rev-vdW-DF2 gives BeZnI$_3$Br (P1, #1) a calculated band gap of 3.0 eV.

WC predicts that BaMgZn2 (Amm2) has a formation energy of 0.0 eV per atom.